Simulation summary

[PBEsol] HfTaCP (Pnnm): formation energy = -1.0 eV/atom
[PBE0] triclinic SrBrF₅ (P-1): magnetic moment = 0.0 μB/atom
[r²SCAN, from the optical spectrum] hexagonal HfAl₃C₃ (P6₃/mmc): plasma energy of the free electrons = 4.48 eV
[r²SCAN+rVV10] γ-SeO₂: density = 4.42 g/cm³, energy above competing phases = -193 meV/atom, cohesive energy = 3.55 eV/atom [measured: SeO2 (selenolite, P42/mbc): density = 4.16 g/cm³ (calculated from X-ray cell)]
[r²SCAN+U, an upper bound] ε-MoO₃: depth of the polar well = 0.0 meV per atom, barrier to reversing the polarisation = 0.0 meV per atom
[r²SCAN] orthorhombic MnGeO₄ (Cmmm), temperature: 300, grain: 20: share of the heat-carrying phonons' scattering that is by four-phonon collisions at 300 K by the Boltzmann equation in r2SCAN = 3.6 %, free path beyond which half of the heat is carried at 300 K by the Boltzmann equation in r2SCAN = 73.8 nm
[r²SCAN+U] rhombohedral Bi₃Mn₄InO₁₄ (R32): density = 7.73 g/cm³, energy above competing phases = 38 meV/atom
[r²SCAN+U+rVV10] orthorhombic VF₄ (Pmna): bulk modulus = 30 GPa
[r²SCAN+U] 2H-BaNiO₃ (P6₃/mmc): bulk modulus = 99 GPa
[r²SCAN] trigonal GeC₃F (P-3m1): volume = 16 Å³/atom
[HSEsol] orthorhombic ordered Ga₀.₇₅Al₀.₂₅P (Pmn2₁): computed band gap = 2.1 eV
[r²SCAN+rVV10] trigonal W₂MoS₆ (P3m1): shear modulus = 41 GPa, Young's modulus = 100 GPa
[PBEsol] trigonal Hf₃O(0001) surface (P-31m): surface energy = 1.5 J/m2
[BSE on r²SCAN] monoclinic ordered Rb₀.₇₅Li₀.₂₅Br (C2/m): linear dichroism of the Li K edge = 10.50 Mb, depth of the Li K edge's first peak under the conduction band by the Bethe-Salpeter equation = 0.7 eV
[r²SCAN+rVV10] orthorhombic LiAlSi₃As₄ (Pmc2₁), temperature: 300: lattice thermal conductivity in its best direction at 300 K by the Boltzmann equation in r2SCAN = 13.11 W/(m K), mean lattice thermal conductivity with one isotope of each element at 300 K by the Boltzmann equation in r2SCAN = 8.49 W/(m K), share of the heat-carrying phonons' scattering that is by four-phonon collisions at 300 K by the Boltzmann equation in r2SCAN = 22.5 %, free path beyond which half of the heat is carried at 300 K by the Boltzmann equation in r2SCAN = 54.8 nm, lattice thermal conductivity along a at 300 K by the Boltzmann equation in r2SCAN = 13.11 W/(m K), lattice thermal conductivity along b at 300 K by the Boltzmann equation in r2SCAN = 11.12 W/(m K)
[r²SCAN+U] CaV2O4 (P21): magnetic moment = 0.0 μB/atom